crystal  system  functional  remark  r(F-H) [Å]  length of the F-Hf bond to the substrate [Å]  H···F distance of the donated hydrogen bond [Å]  perpendicular height above the outermost heavy atom of the adsorbate-free substrate [Å]
surface-fluorinated (-111)-oriented monoclinic HfO2 (fluorine areal density 18.3 nm⁻²)  F atom (bonded to H, and to Hf of the surface; donating an H bond to F) of intact adsorbed HF, 0.76 nm⁻² coverage  r²SCAN+rVV10  the surface is metastable, as it has a lower form; a bond of the surface opens  1.01  2.25  1.34  0.0